[r2SCAN] 4H-SiC (P63mc), F on C's site next to P on C's site, 4H polytype, charge 0, on the C site with 4 Si at 1.89 Å (remark: such values missed their lab check): initial-state C 1s core-level binding energy shift relative to the pristine crystal for an atom 3.9 Å from the defect center (higher value of 2 inequivalent site types at that distance) = 0.17 eV, initial-state ΔBE(C 1s) vs. defect-free crystal (single atom at r = 4.1 Å from defect center) = -0.24 eV, initial-state C 1s core-level binding-energy shift relative to the perfect crystal (single atom 4.4 Å from the defect center, lower value of the 2 inequivalent sites at that distance) = -0.23 eV, initial-state C 1s core-level binding energy shift relative to the pristine crystal for an atom 4.4 Å from the defect center (higher value of 2 inequivalent site types at that distance) = 0.26 eV, initial-state ΔBE(C 1s) vs. defect-free crystal (single atom at r = 4.9 Å from defect center) = 0.31 eV